Within rev-vdW-DF2, gaseous KC3H9OSi in the saturated vapor over solid K4(OSiMe3)4 (molecular crystal, space group F-43c, 2 formula units per primitive cell) (remark: this method missed its lab check on differences between like compounds; melting and decomposition are ignored; this method overstates metal-organics' vapor pressures, on average over tenfold; this functional's sublimation energies depend on the pseudopotentials) is found to have a mole fraction (at the temperature where the vapor pressure is 1 Torr) of 5.2e-06.
Within r²SCAN+rVV10//rev-vdW-DF2, gaseous ZrC10H27N3Si in the saturated vapor over solid Zr2(C6H15NSi)2(NMe2)4 (C6H15NSi has SMILES CC[Si]([N-2])(CC)CC) (molecular solid, space group: P21/c, formula units per primitive cell: 2, packing: hypothetical, from the Ti analog) (remark: the same calculation in rev-vdW-DF2 missed its lab check on differences between like compounds; melting and decomposition are ignored) is found to have a mole fraction (at the temperature where the vapor pressure is 1 Torr) of 4.6e-20.
gaseous In2(C6H12NO)2(Me)4 in the saturated vapor over solid In2(C6H12NO)2(Me)4 (C6H12NO has SMILES CC([O-])=NC(C)(C)C) (molecular crystal, space group P-1, hypothetical packing copied from the Al analogue) was studied in rev-vdW-DF2 (remark: this method missed its lab check on differences between like compounds; melting and decomposition are ignored; this method overstates metal-organics' vapor pressures, on average over tenfold; this functional's sublimation energies depend on the pseudopotentials), where its mole fraction (at the temperature where the vapor pressure is 1 Torr) equals 0.060.
Within PBE0-D4//rev-vdW-DF2, gaseous InC13H27O2 in the saturated vapor over solid In2(C5H9O2)2(C4H9)4 (C5H9O2 has SMILES [O-]CC1CCCO1, C4H9 has SMILES [CH2-]C(C)C) (hypothetical molecular solid isotypic with the aluminum analogue, P-1, Z(primitive) = 1) (remark: the same calculation in rev-vdW-DF2 missed its lab check on differences between like compounds; melting and decomposition are ignored; this method overstates metal-organics' vapor pressures, on average over tenfold) is found to have a mole fraction (at the temperature where the vapor pressure is 1 Torr) of 0.00029.
Within r²SCAN-D4//rev-vdW-DF2, gaseous GaC13H27O2 in the saturated vapor over solid Ga2(C5H9O2)2(C4H9)4 (C5H9O2 has SMILES [O-]CC1CCCO1, C4H9 has SMILES [CH2-]C(C)C) (hypothetical molecular solid isotypic with the aluminum analogue, P-1, Z(primitive) = 1) (remark: the same calculation in rev-vdW-DF2 missed its lab check on differences between like compounds; melting and decomposition are ignored; this method overstates metal-organics' vapor pressures, on average over tenfold) is found to have a mole fraction (at the temperature where the vapor pressure is 1 Torr) of 0.0030.